When AlGaIn6N6As2 (space group #8) is calculated with r2SCAN+rVV10, the average distance between Al and its 3 nearest neighbours is 1.939 Å and the average distance between Ga and its 3 nearest neighbours is 2.032 Å. We ran r²SCAN on Ba6Sn3AlIn2 (space group #8) and found that its average distance between Al and its 3 nearest neighbours is 2.783 Å and its average distance between In and its 3 nearest neighbours is 2.948 Å.